* cubic IrAl (Pm-3m, #221), freestanding 1.91-nm-thick (110)-oriented thin film, 9-monolayer film, J ∥ [001], 300 K: PBEsol + non-self-consistent spin-orbit coupling on rescaled r2SCAN geometries (remark: not checked against measurements) ballistic conductance normalised to width 11.8 G₀/nm, ballistic conductance per unit cross-sectional area 0.480 ×10¹⁵ S/m², ballistic conductance per unit area relative to bulk 1.47, (σ/τ)/(σ/τ)_bulk at equal constant τ 1.23
* Al3Sc (Pm-3m), free-standing 0.47 nm thick (111) film, 2 atomic layers, 300 K, current along [1-21]: PBEsol on rescaled r2SCAN geometries (remark: not checked against measurements) ballistic conductance normalised to width 5.20 G₀/nm, ballistic conductance per unit cross-sectional area 0.857 ×10¹⁵ S/m², ballistic conductance per unit area relative to bulk 1.51, (σ/τ)/(σ/τ)_bulk at equal constant τ 0.730
* cubic Pt (Fm-3m, #225), freestanding 0.45-nm-thick (111)-oriented thin film, 2-monolayer film, J ∥ [10-1], 300 K: DFT (PBEsol) (remark: not checked against measurements) ballistic conductance normalised to width 12.1 G₀/nm, ballistic conductance per unit cross-sectional area 2.07 ×10¹⁵ S/m², ballistic conductance per unit area relative to bulk 0.967, (σ/τ)/(σ/τ)_bulk at equal constant τ 0.868
* cubic RhAl (Pm-3m, #221), freestanding 1.04-nm-thick (100)-oriented thin film, 7 atomic planes, both outermost planes Al, [010] transport at 300 K: r2SCAN meta-GGA (remark: not checked against measurements; the relaxation wasn't fully converged; magnetic here, unlike the bulk, perhaps spuriously; functionals differ widely on its moments) ballistic conductance normalised to width 10.1 G₀/nm, ballistic conductance per unit cross-sectional area 0.748 ×10¹⁵ S/m², ballistic conductance per unit area relative to bulk 1.59, (σ/τ)/(σ/τ)_bulk at equal constant τ 1.20, G↑/(G↑ + G↓) in the ballistic limit (↑ = majority spin) 76 %
* Rh (Fm-3m), free-standing 0.76 nm thick (100) film, 4 atomic layers, 300 K, current along [001]: PBEsol on rescaled r2SCAN geometries (remark: not checked against measurements; functionals differ widely on its moments) ballistic conductance per unit width at E − E_F = -0.2 eV 22.0 G₀/nm, ballistic conductance per unit width at E − E_F = -0.1 eV 24.6 G₀/nm, ballistic conductance per unit width at E − E_F = +0.1 eV 19.8 G₀/nm, ballistic conductance per unit width at E − E_F = +0.2 eV 15.5 G₀/nm
* cubic Ag (Fm-3m, #225), freestanding 0.71-nm-thick (111)-oriented thin film, 3-monolayer film, J ∥ [10-1], 300 K: RPBE on rescaled r2SCAN geometries (remark: not checked against measurements) ballistic conductance normalised to width 8.50 G₀/nm, ballistic conductance per unit cross-sectional area 0.903 ×10¹⁵ S/m², ballistic conductance per unit area relative to bulk 1.04, (σ/τ)/(σ/τ)_bulk at equal constant τ 1.02
* cubic RuAl (Pm-3m, #221), freestanding 1.05-nm-thick (110)-oriented thin film, 5 atomic layers thick, top surface covered by an ordered chlorine overlayer at 7.9 atoms nm⁻², T = 300 K, current ∥ [1-10]: RPBE on rescaled r2SCAN geometries (remark: not checked against measurements; functionals differ widely on its moments; the adsorbed atoms are so close that they probably repel and overlap) ballistic conductance per unit width at E − E_F = -0.2 eV 11.6 G₀/nm, ballistic conductance per unit width at E − E_F = -0.1 eV 11.6 G₀/nm, ballistic conductance per unit width at E − E_F = +0.1 eV 8.10 G₀/nm, ballistic conductance per unit width at E − E_F = +0.2 eV 6.23 G₀/nm
* orthorhombic TiSi2 (Fddd, #70), freestanding 1.7-nm-thick (001)-oriented thin film, axes a, b, c in increasing length, film of 8 atomic layers with an ordered F adsorbate layer of 5.1 atoms per nm² on top, conduction along [1-10] at 300 K: PBEsol on rescaled r2SCAN geometries (remark: not checked against measurements) ballistic conductance per unit width at E − E_F = -0.2 eV 10.8 G₀/nm, ballistic conductance per unit width at E − E_F = -0.1 eV 9.84 G₀/nm, ballistic conductance per unit width at E − E_F = +0.1 eV 9.37 G₀/nm, ballistic conductance per unit width at E − E_F = +0.2 eV 9.64 G₀/nm
* cubic Ir (Fm-3m, #225), freestanding 0.77-nm-thick (100)-oriented thin film, 4 atomic layers thick, top surface covered by an ordered fluorine overlayer at 6.7 atoms nm⁻², T = 300 K, current ∥ [011]: r2SCAN meta-GGA (remark: not checked against measurements) ballistic conductance normalised to width 14.2 G₀/nm, ballistic conductance per unit cross-sectional area 1.42 ×10¹⁵ S/m², ballistic conductance per unit area relative to bulk 0.710, (σ/τ)/(σ/τ)_bulk at equal constant τ 0.407, ballistic conductance ratio G/G_clean (same crystallographic direction) 0.641
* hexagonal Os (P6_3/mmc, #194), freestanding 1.08-nm-thick (0001)-oriented thin film, 5-monolayer film, J ∥ [11-20], 300 K: PBEsol on rescaled r2SCAN geometries (remark: not checked against measurements) ballistic conductance normalised to width 22.2 G₀/nm, ballistic conductance per unit cross-sectional area 1.60 ×10¹⁵ S/m², ballistic conductance per unit area relative to bulk 1.34, (σ/τ)/(σ/τ)_bulk at equal constant τ 1.08
* MoSi2 (I4/mmm), free-standing 1.13 nm thick (110) film, 5 atomic layers, 300 K, current along [1-1-1]: RPBE on rescaled r2SCAN geometries (remark: not checked against measurements) ballistic conductance normalised to width 4.80 G₀/nm, ballistic conductance per unit cross-sectional area 0.325 ×10¹⁵ S/m², ballistic conductance per unit area relative to bulk 2.24, (σ/τ)/(σ/τ)_bulk at equal constant τ 1.45
* cubic RuSi (Pm-3m, #221), freestanding 0.44-nm-thick (100)-oriented thin film, 3 atomic planes, both outermost planes Si, [011] transport at 300 K: PBEsol + non-self-consistent spin-orbit coupling on rescaled r2SCAN geometries (remark: not checked against measurements) ballistic conductance normalised to width 5.00 G₀/nm, ballistic conductance per unit cross-sectional area 0.887 ×10¹⁵ S/m², ballistic conductance per unit area relative to bulk 2.06, (σ/τ)/(σ/τ)_bulk at equal constant τ 1.27
* NiSi2 (Fm-3m), free-standing 1.86 nm thick (111) film, 18 atomic layers, both faces Si-terminated and cut 0.78 Å above the next Ni layer, 300 K, current along [10-1]: RPBE on rescaled r2SCAN geometries (remark: not checked against measurements) ballistic conductance normalised to width 13.1 G₀/nm, ballistic conductance per unit cross-sectional area 0.533 ×10¹⁵ S/m², ballistic conductance per unit area relative to bulk 0.896, (σ/τ)/(σ/τ)_bulk at equal constant τ 0.649
* cubic NiAl (Pm-3m, #221), freestanding 0.74-nm-thick (111)-oriented thin film, thickness 9 atomic layers, two Al-terminated surfaces, plus an ordered top-side O adlayer, areal density 7.1 at./nm², T = 300 K, I ∥ [10-1]: PBEsol on rescaled r2SCAN geometries (remark: not checked against measurements) ballistic conductance normalised to width 4.58 G₀/nm, ballistic conductance per unit cross-sectional area 0.477 ×10¹⁵ S/m², ballistic conductance per unit area relative to bulk 0.462, (σ/τ)/(σ/τ)_bulk at equal constant τ 0.356, ballistic conductance ratio G/G_clean (same crystallographic direction) 0.472
* TiAl (P4/mmm), free-standing 3.05 nm thick (001) film, indices of the four-atom cell, 15 atomic layers, both faces Al-terminated, 300 K, current along [100]: r2SCAN meta-GGA (remark: not checked against measurements) ballistic conductance per unit width at E − E_F = -0.2 eV 30.5 G₀/nm, ballistic conductance per unit width at E − E_F = -0.1 eV 29.6 G₀/nm, ballistic conductance per unit width at E − E_F = +0.1 eV 26.1 G₀/nm, ballistic conductance per unit width at E − E_F = +0.2 eV 24.8 G₀/nm
* orthorhombic IrSi (Pnma, #62), freestanding 0.63-nm-thick (001)-oriented thin film, 8 atomic layers thick, terminated on each side by Si 0.89 Å above the next Ir plane before relaxation, current in the [100] direction at 300 K: r2SCAN meta-GGA (remark: not checked against measurements) ballistic conductance normalised to width 1.74 G₀/nm, ballistic conductance per unit cross-sectional area 0.215 ×10¹⁵ S/m², ballistic conductance per unit area relative to bulk 1.14, (σ/τ)/(σ/τ)_bulk at equal constant τ 1.44